| Formula | Theory | Remark | Segregation energy from its most stable site in bulk Rh (negative if bound) [eV] |
|---|---|---|---|
| H diffusion along the Σ3 (112)[1-10] symmetric tilt grain boundary in fcc Rh | RPBE | the same calculation in r2SCAN missed its lab check | -0.22 |